Computed values

Crystal & Symmetry & Method & Remark & Energy of mixing ΔE$_{mix}$ (reference states: Na$_3$AlAs$_2$ and Na$_3$AlP$_2$, both in space group Ibam) [meV atom⁻¹] \\
\hline
ordered Na$_3$AlAs$_{0.5}$P$_{1.5}$ & No. 8 & HSE06 & doubtful: it includes the strain energy of another functional's geometry & 0.898 \\